Calculations on La2NP (R-3m) (-1.5% biaxial strain in the (0001) plane) with GGA-PBEsol yield a mean Fermi velocity of 3.575 10⁵ m/s. Calculations on rock salt tin arsenide with GGA-PBEsol yield a mean Fermi velocity of 14.53 10⁵ m/s. With GGA-PBEsol, we obtain for Ag2AuIn (#187) (remark: doubtful) a mean Fermi velocity of 10.93 10⁵ m/s. Calculations on ordered TaSi0.5Ge0.5 (#47) (constrained to the Hf2SiGe lattice) with GGA-PBE (remark: doubtful) yield a mean Fermi velocity of 6.319 10⁵ m/s. Calculations on Ag2AlNi (#156) (under an applied pressure of 2.5 GPa) with BLYP (remark: doubtful) yield a mean Fermi velocity of 5.713 10⁵ m/s. Calculations on NiSc (#221) ((001)-plane biaxial strain: -3%) with r²SCAN yield a mean Fermi velocity of 6.352 10⁵ m/s and a mean in-plane stress, positive in tension of -6.260 GPa. With r²SCAN, we obtain for L12 AuPd3 (remark: doubtful) a mean Fermi velocity of 2.658 10⁵ m/s. With GGA-PBEsol, we obtain for L11 CuNi a mean Fermi velocity of 3.541 10⁵ m/s, a Drude plasma energy (mean over directions) of 5.435 eV, a Drude plasma energy (in the basal plane) of 5.799 eV, a Drude plasma energy (along c) of 4.623 eV and a resistivity times mean free path, ρλ (along c) of 11.06 10⁻¹⁶ Ω m². With RPBE, we obtain for ordered Si0.5Sn0.5 (#221) a mean Fermi velocity of 13.68 10⁵ m/s. With GGA-PBE, we obtain for MnPd (#123) (constrained to the NiMn lattice) (remark: doubtful) a mean Fermi velocity of 4.441 10⁵ m/s. Calculations on delta-TaN (Fm-3m) with GGA-PBE yield a mean Fermi velocity of 10.04 10⁵ m/s. With r²SCAN, we obtain for hcp Sn (P63/mmc) (remark: doubtful) a mean Fermi velocity of 12.89 10⁵ m/s. Calculations on Cu2Ni (#139) with r²SCAN yield a mean Fermi velocity of 5.048 10⁵ m/s. Calculations on titanium disulfide (TiS2) (#164) (uniaxial [11-20] strain of +2.25%, laterally clamped) with PBE+D3(BJ) yield a mean Fermi velocity of 3.094 10⁵ m/s, an energy relative to the unstrained cell of 3.575 meV/atom and a uniaxial stress, positive in tension of 3.119 GPa. With GGA-PBEsol, we obtain for Zr2CN (P4/mmm) (on the lattice of Nb2CN) (remark: doubtful) a mean Fermi velocity of 8.382 10⁵ m/s. Calculations on L12 Cu3Ag (Pm-3m) (-1% biaxial strain in the (001) plane) with rVV10 (remark: doubtful) yield a mean Fermi velocity of 8.521 10⁵ m/s.